Simulation summary

Sr5SiO4Br6 in C2/c
functional: r2SCAN
nearest neighbours (Si–O): 1.63 Å
nearest neighbours (Sr–O): 2.48 Å
nearest neighbours (Sr–Br): 3.02 Å

Ca3Ir2Zn in R-3c
functional: r2SCAN
nearest neighbours (Ir–Zn): 2.43 Å
nearest neighbours (Ca–Ir): 2.94 Å

ScMg2Rh4In in P4/mmm
functional: r2SCAN
nearest neighbours (Mg–Rh): 2.72 Å
nearest neighbours (Sc–Rh): 2.72 Å
nearest neighbours (Rh–In): 2.73 Å

Ra3AmTa2O9 in P-3m1
functional: r2SCAN
nearest neighbours (Ta–O): 1.93 Å
nearest neighbours (Am–O): 2.38 Å
nearest neighbours (Ra–O): 2.98 Å

MgRh2Sb in P4/mmm
functional: r2SCAN
nearest neighbours (Mg–Rh): 2.75 Å
nearest neighbours (Rh–Sb): 2.75 Å

Cu2HgSnTe2S2 in Fmm2
functional: r2SCAN+rVV10
nearest neighbours (Cu–S): 2.32 Å
nearest neighbours (Sn–S): 2.48 Å
nearest neighbours (Cu–Te): 2.56 Å
nearest neighbours (Hg–S): 2.63 Å

RbNaCd3O4 in Cm
functional: r2SCAN
nearest neighbours (Cd–O): 2.10 Å
nearest neighbours (Na–O): 2.25 Å
nearest neighbours (Rb–O): 3.05 Å

PrMnSi2 in Cmcm
functional: r2SCAN
nearest neighbours (Si–Si): 2.38 Å
nearest neighbours (Mn–Si): 2.46 Å
nearest neighbours (Pr–Si): 3.15 Å

Rb2NpF7 in C2/c
functional: r2SCAN+U
nearest neighbours (Np–F): 2.14 Å
nearest neighbours (Rb–F): 2.79 Å

C18H18ClN3O4 in P1
functional: r2SCAN+rVV10
nearest neighbours (H–O): 0.98 Å
nearest neighbours (H–N): 1.02 Å
nearest neighbours (C–H): 1.08 Å
nearest neighbours (C–O): 1.23 Å
nearest neighbours (C–N): 1.28 Å
nearest neighbours (C–C): 1.38 Å

LuMoO4Br in P-1
functional: r2SCAN
nearest neighbours (Mo–O): 1.75 Å
nearest neighbours (Lu–O): 2.20 Å
nearest neighbours (Lu–Br): 2.83 Å

NaY(CO3)2 in C2/c
functional: r2SCAN
nearest neighbours (C–O): 1.27 Å
nearest neighbours (Y–O): 2.24 Å
nearest neighbours (Na–O): 2.43 Å